Calculated properties

MgZn5O6 [R3], (0001) in-plane biaxial strain of -1% by HSE06@PBE => calculated band gap 2.86 eV